Computed values

According to optB88-vdW, trigonal Hf2MoWFe8 [P3m1, trigonal] (remark: doubtful) has a computed band gap of 0.00 eV.
At the HSE06@PBE level, a scheelite-type HfGeO4(001) slab (10.5 Å film) shows a computed band gap of 5.61 eV.
According to DFT-LDA, the (100) surface of Ni4As3Bi [Imm2] (7.3 Å film) has a computed band gap of 0.00 eV.
According to HSE06@PBE, a nanosheet of trigonal ordered In0.5Ga0.5Se [P3m1, trigonal] (2 layers) has a computed band gap of 1.67 eV.
According to DFT-LDA, a monoclinic ordered CdS0.75Se0.25(010) slab [Cm, monoclinic] (6.4 Å film) has a computed band gap of 1.77 eV.
At the DFT (PBE) level, rhombohedral ordered Sc0.5In0.5N [R-3m, rhombohedral] shows a computed band gap of 1.90 eV.
At the DFT (PBEsol) level, a film with its surfaces parallel to the (10-10) planes of NiTe2 (about 10 Å thick) shows a computed band gap of 0.00 eV.
According to PBE+SOC, a film with its surfaces parallel to the (0001) planes of K (about 8 Å thick, with Cs for the outermost K) has a computed band gap of 0.00 eV.
According to HSE06@PBE, cubic double perovskite Sr2AlTaO6 has a computed band gap of 5.44 eV.
When Si0.5Ge0.5 (alloy, amorphous) is measured, the optical gap is 1.45 eV (film, hydrogenated a-Si,Ge:H, about 50 at.% Ge, glow discharge, Tauc plot). At the revTPSS level, a zinc-blende Si0.5Ge0.5(110) slab (9.8 Å film, hydrogen-capped) shows a computed band gap of 1.04 eV.
At the LAK level, a rhombohedral SrSnSe2(11-20) slab [R-3m, rhombohedral] (8.8 Å film) shows a computed band gap of 1.85 eV.
According to HSE06@PBE, trigonal CdMgSTe [P3m1, trigonal] has a computed band gap of 1.41 eV.